First-principles data

monoclinic hafnium oxide (space group #14), Sc-C pair (Sc$_\text{Hf}$–C$_\text{O}$), charge +2, spin 1/2, on the O site with 3 Hf at a mean 2.08 Å, about C1 symmetry, nucleus: O with 4 Hf at 2.11 to 2.29 Å, 2.54 Å from the atom with the most spin by r2SCAN on HSE06 geometries → ¹⁷O NQCC -1.00 MHz, Voronoi spin population of the atom 0.023 electrons
α-quartz SiO2 (space group P3221), Ge on Si's site next to Mg on Si's site, charge -1, spin 1/2, about C1 symmetry, nucleus: O with 1 Si at 1.61 Å and 1 Mg at 1.92 Å, 2.57 Å from the atom with the most spin by r2SCAN on HSE06 geometries (remark: HSE06, which gave the structure, may spread the hole too far) → ¹⁷O NQCC -5.73 MHz, Voronoi spin population of the atom 0.386 electrons
ordered Hf$_{0.5}$Zr$_{0.5}$O$_{2}$ (space group #7), W-C pair (W$_\text{Hf}$–C$_\text{O}$), polar orthorhombic phase, Hf and Zr in alternate (001) planes, charge +1, spin 1/2, on the O site with 2 Hf and 1 Zr at a mean 2.11 Å, about C1 symmetry, nucleus: O with 1 W at 2.01 Å and 2 Zr at 2.10 to 2.22 Å, 2.78 Å from the atom with the most spin by r2SCAN on HSE06 geometries (remark: this charge is never the stable one) → ¹⁷O NQCC -3.45 MHz, Voronoi spin population of the atom 0.037 electrons
α-alumina, Pd-for-Al substitution, charge -1, spin 1, about C3 symmetry, nucleus: O with 4 Al at 1.85 to 1.99 Å, 4.77 Å from the atom with the most spin, mean of 3 alike by r2SCAN on HSE06 geometries → ¹⁷O NQCC 2.67 MHz, Voronoi spin population of the atom 0.006 electrons
zircon (ZrSiO$_{4}$), vacancy-vacancy pair (Vac$_\text{O}$–Vac$_\text{O}$), charge -3, spin 1/2, about C1 symmetry, nucleus: O with 1 Si at 1.62 Å and 2 Zr at 2.11 to 2.28 Å, 2.28 Å from the atom with the most spin by r2SCAN on HSE06 geometries → ¹⁷O NQCC -2.94 MHz, Voronoi spin population of the atom 0.041 electrons
monoclinic zirconia, Sr-C pair (Sr$_\text{Zr}$–C$_\text{O}$), charge +1, spin 1/2, on the O site with 3 Zr at a mean 2.09 Å, about C1 symmetry, nucleus: O with 1 C at 1.35 Å, 2 Zr at 2.12 to 2.66 Å and 1 Sr at 2.34 Å, 1.35 Å from the atom with the most spin by r2SCAN on HSE06 geometries (remark: this charge is never the stable one) → ¹⁷O NQCC -7.53 MHz, Voronoi spin population of the atom 0.101 electrons
bixbyite In2O3 (space group Ia-3), N on O's site next to Sn on In's site, charge +1, spin 1/2, on the In site with 6 O at a mean 2.18 Å, about C1 symmetry, nucleus: O with 1 Sn at 2.11 Å and 3 In at 2.21 to 2.29 Å, 2.82 Å from the atom with the most spin by r2SCAN on HSE06 geometries → ¹⁷O NQCC 2.65 MHz, Voronoi spin population of the atom 0.043 electrons
rutile germanium dioxide (space group #136), Ag-for-Ge substitution, charge -1, spin 1, about D2h symmetry, nucleus: O with 3 Ge at 1.86 to 1.90 Å, 4.38 Å from the atom with the most spin, mean of 2 alike by r2SCAN on HSE06 geometries → ¹⁷O NQCC 7.59 MHz, Voronoi spin population of the atom 0.017 electrons